| crystal | space group | system | theory | remark | result |
|---|---|---|---|---|---|
| tetragonal Ba-Ca-Zn compound BaCa2Zn | P4/mmm | - | HSE06 | - | elastic stiffness c13 10.16 GPa; elastic stiffness c33 33.55 GPa; elastic stiffness c44 8.82 GPa; ν_VRH 0.235; polycrystalline P-wave velocity 3.175 km/s; polycrystalline transverse sound velocity 1.868 km/s |
| rhombohedral BiCa2IO6 | R3 | - | SevenNet-0 (machine-learned potential) | - | elastic stiffness c44 27.08 GPa; ν_VRH 0.303; polycrystalline P-wave velocity 4.261 km/s; polycrystalline transverse sound velocity 2.266 km/s; Debye temperature ΘD from the average sound velocity 297.7 K |
| tetragonal Li4OBr2 | I4/mmm | +0.75% uniaxial strain along [110] | PBEsol | - | min. optical phonon freq. at Γ (imag. as negative) 86.08 cm⁻¹ |
| LiAg2SbS4 | I-4 | +1% uniaxial strain along [110] | HSE06 | - | min. optical phonon freq. at Γ (imag. as negative) 34.16 cm⁻¹ |
| tetragonal Cr-Mn-Al compound Cr3MnAl2 | P4mm | on the lattice of Cr3MnGa2 | HSE06 | without LO-TO splitting | highest optical phonon frequency at Γ 447 cm⁻¹ |
| orthorhombic Ba4Se2STe | Pmmm | - | MACE-MPA-0 (machine-learned potential) | - | polycrystalline transverse sound velocity 2.181 km/s; Debye temperature ΘD from the average sound velocity 214.6 K |
| rhombohedral NiCrF6 (nickel chromium fluoride) | R-3 | on the lattice of NiMoF6 | PBEsol0 | - | computed minimum direct band gap 3.518 eV; largest local magnetic moment (spin contribution) 1.883 Bohr magnetons |
| rhombohedral SnGe2Pb5 | R3m | - | MS2 | - | average volume per atom 35.2 Å³/atom |
| AgCuTl2Te4 | I-4 | - | PBEsol | - | average volume per atom 32.3 Å³/atom |
| tetragonal CuLaOS | P4/nmm | - | PBEsol | - | enthalpy of formation -2.11 eV/atom |
| rhombohedral TlScF6 (thallium scandium fluoride) | R-3 | +3.6% uniaxial strain along [0001] | PBEsol | - | average high-frequency dielectric constant 2.562; long-wavelength index of refraction (isotropic average) 1.601 |
| monoclinic RbKAuAs (rubidium potassium gold arsenide) | P2_1/m | - | r2SCAN | without LO-TO splitting | highest optical phonon frequency at Γ 207 cm⁻¹ |